Computed values

The (111) surface of GaAs [F-43m] (stepped cleavage, slab 19.6 Å thick, in-plane lattice vectors of 8.02 and 8.02 Å at 60° to each other) was studied in DFT (r2SCAN) (remark: may depend on the slab's thickness; may be a surface state), where its depth of the highest occupied level below the vacuum level, smaller of 2 distinct values equals 4.45 eV and its highest of the 2 distinct vacuum-referenced ionization energies equals 4.81 eV.
Within DFT (r2SCAN), the (211) surface of LiF [Fm-3m] (slab with a stepped cut, 15.5 Å thick, in-plane periodicity 5.64 Å by 6.91 Å) (remark: the clean faces are a reconstruction, which may need heat to form; may be a surface state) is found to have an ionization potential (IP) of the highest occupied state of 8.30 eV.